Li3NbO4 (space group P2/c), Mn on Li's site, site 2f at 0.5 0.87 0.25 | r²SCAN with HSE06 band edges (remark: further charges may be stable) | number of unpaired electrons in the +3 charge state 3 | number of unpaired electrons in the +2 charge state 4 | number of unpaired electrons in the +1 charge state 5
rhombohedral CdGaSbSe (space group R3m, No. 160), Sb-site vacancy | hybrid DFT (HSE06) (remark: further charges may be stable) | (+1/+3) defect level above the top of the valence band 0.22 eV | (+1/+3) defect level below the bottom of the conduction band 0.74 eV | (-1/+1) defect level above the top of the valence band 0.51 eV | (-1/+1) defect level below the bottom of the conduction band 0.46 eV | (-3/-1) defect level above the top of the valence band 0.93 eV | (-3/-1) defect level below the bottom of the conduction band 0.04 eV
tetragonal zinc cyanamide (ZnCN2) (space group I-42d, No. 122), Al at the Zn position | hybrid DFT (HSE06) | (-1/+1) defect level above the top of the valence band 3.69 eV | (-1/+1) defect level below the bottom of the conduction band 1.23 eV
monoclinic Ba5Cr5O14 (space group C2/m, No. 12), neutral O-site vacancy, Wyckoff position 4i (0.33, 0, 0.01), O-rich limit | r²SCAN+U | E_form 3.3 eV
tetragonal BaHo2PdO5 (space group P4/mbm, No. 127), neutral Ba-site vacancy, Ba-rich | DFT (r2SCAN) | E_form 7.7 eV
NaGaO2 (space group Pna21), Mn on Ga's site | r²SCAN with HSE06 band edges | (+1/+2) defect level above the top of the valence band 1.16 eV | (+1/+2) defect level below the bottom of the conduction band 3.49 eV | (0/+1) defect level above the top of the valence band 2.35 eV | donor ionization energy (0/+1) 2.30 eV | acceptor ionization energy (-1/0) 3.87 eV | (-1/0) defect level below the bottom of the conduction band 0.78 eV
rock-salt cesium fluoride (space group Fm-3m, No. 225), (1 0 0) facet, CsF-terminated, with CsF beneath, from the bulk band edges | DFT (r2SCAN) | electron affinity (EA) -0.3 eV
cobalt triphosphide skutterudite, Co-site vacancy, under the most favorable growth conditions for the defect | r²SCAN with HSE06 band edges (remark: further charges may be stable) | formation energy at the VBM for charge state 0 2.55 eV | formation energy at the VBM for charge state -1 2.56 eV | formation energy at the VBM for charge state -2 2.59 eV | formation energy at the VBM for charge state -3 2.66 eV